At the DFT-r2SCAN level, a (110) slab of rocksalt VH (No. 225) shows a γ_surf of 2.18 J/m^2.
According to DFT-r2SCAN, the (111) surface of BePdF6 (P21/c) has a γ_surf of 0.40 J/m^2.
At the DFT-r2SCAN level, a (20-21) slab of CoPdSi (No. 189) shows a γ_surf of 1.71 J/m^2.
At the DFT-r2SCAN level, the (011) surface of CoPd5Ge2Si (Amm2) shows a γ_surf of 1.38 J/m^2.
According to DFT-r2SCAN, a (201) slab of BaCr4O6 (No. 123) has a γ_surf of 1.12 J/m^2.
At the DFT-r2SCAN level, a (10-10) slab of alpha-Co (No. 194) shows a γ_surf of 2.37 J/m^2. Experiment gives Co (β (HCP), P63/mmc) a mean surface energy of 2.1 J/m².
At the DFT-r2SCAN level, a (0001) slab of Ca7Ni13 (No. 187) shows a γ_surf of 0.96 J/m^2.
According to DFT-r2SCAN, a (170) slab of TaNiB (No. 63) (no spin) has a γ_surf of 3.25 J/m^2.